Computed values

According to r2SCAN+rVV10, Ni_6 on single-layer WSe2 (lowest-lying isomer found, unreacted with the support) (remark: this method missed its lab check; rests on an intact structure that is metastable against reacting with the surface) has a binding energy of one atom to the rest of the adsorbed cluster, relative to an isolated adatom (positive if bound) of 0.99 eV, a fragmentation energy, N → 4 + 2 atoms, both fragments adsorbed of 1.50 eV and a fragmentation energy, N → 3 + 3 atoms, both fragments adsorbed of 1.35 eV.
According to rev-vdW-DF2, a cluster of 3 Mo atoms on the clean β-Si3N4(0001) surface (lowest-lying isomer found, unreacted with the support) (remark: the same calculation in r2SCAN+rVV10 missed its lab check; an atom lies within the surface; the surface is metastable, as it has a lower form) has a binding energy of one atom to the rest of the adsorbed cluster, relative to an isolated adatom (positive if bound) of -0.25 eV.
According to rev-vdW-DF2, Ru_n (n = 3) on an α-cristobalite SiO2(101) slab carrying 4.9 surface Si-CH3 units per nm² (lowest-lying isomer found, unreacted with the support) (remark: the same calculation in r2SCAN+rVV10 missed its lab check; may include a change of the surface itself; rests on an intact structure that is metastable against reacting with the surface) has a binding energy of one atom to the rest of the adsorbed cluster, relative to an isolated adatom (positive if bound) of 3.51 eV.
According to RPBE, a 3-atom Ag cluster on bare TiN(100) (lowest form found, unreacted with the surface) (remark: the same calculation in r2SCAN+rVV10 missed its lab check; the program warned about an electronic state) has a binding energy of one atom to the rest of the adsorbed cluster, relative to an isolated adatom (positive if bound) of 0.71 eV.
At the r2SCAN+rVV10 level, W_6 on single-layer WS2 (lowest-lying isomer found, unreacted with the support) (remark: this method missed its lab check; rests on an intact structure that is metastable against reacting with the surface) shows a binding energy of one atom to the rest of the adsorbed cluster, relative to an isolated adatom (positive if bound) of 5.48 eV, a fragmentation energy, N → 4 + 2 atoms, both fragments adsorbed of 6.65 eV and a fragmentation energy, N → 3 + 3 atoms, both fragments adsorbed of 7.88 eV.
According to PBEsol, Al_6 on fully CH3-terminated Si(111) (one CH3 on each top Si atom) (lowest-lying isomer found, unreacted with the support) (remark: the same calculation in r2SCAN+rVV10 missed its lab check; may include a change of the surface itself) has a binding energy of one atom to the rest of the adsorbed cluster, relative to an isolated adatom (positive if bound) of 3.24 eV.
According to r2SCAN+rVV10, the Ir_6 cluster on a 1T-PtSe2 monolayer (lowest-lying isomer found, unreacted with the support) (remark: this method missed its lab check; rests on an intact structure that is metastable against reacting with the surface; the program warned about an electronic state) has a binding energy of one atom to the rest of the adsorbed cluster, relative to an isolated adatom (positive if bound) of 2.32 eV.
According to r2SCAN+rVV10, Bi_6 on single-layer MoS2 (lowest-lying isomer found, unreacted with the support) (remark: this method missed its lab check; the program warned about an electronic state) has a binding energy of one atom to the rest of the adsorbed cluster, relative to an isolated adatom (positive if bound) of 2.28 eV.
At the PBEsol level, a supported W_6 cluster on hydroxylated α-Al2O3(0001) at a bridging-OH density of 15.3 nm⁻² (lowest-lying isomer found, unreacted with the support) (remark: the same calculation in r2SCAN+rVV10 missed its lab check; may include a change of the surface itself; rests on an intact structure that is metastable against reacting with the surface) shows a binding energy of one atom to the rest of the adsorbed cluster, relative to an isolated adatom (positive if bound) of 5.50 eV.
At the PBEsol level, a 5-atom Bi cluster on Ru(0001) (lowest form found, unreacted with the surface) (remark: the same calculation in r2SCAN+rVV10 missed its lab check; a larger cell may hold a lower, longer shape) shows a binding energy of one atom to the rest of the adsorbed cluster, relative to an isolated adatom (positive if bound) of -0.05 eV.
According to r2SCAN+rVV10, the clean distorted cubic TaN(100) surface with an adsorbed W_5 cluster (lowest-lying isomer found, unreacted with the support) (remark: this method missed its lab check; rests on an intact structure that is metastable against reacting with the surface; the program warned about an electronic state; the slab's magnetism may be an artefact; a soft, vacancy-free slab, unlike the real crystal) has a binding energy of one atom to the rest of the adsorbed cluster, relative to an isolated adatom (positive if bound) of 2.52 eV.
At the r2SCAN+rVV10 level, a 5-atom Ni cluster on Cu(100) (lowest form found, unreacted with the surface) (remark: this method missed its lab check; a larger cell may hold a lower, longer shape) shows a binding energy of one atom to the rest of the adsorbed cluster, relative to an isolated adatom (positive if bound) of 0.54 eV.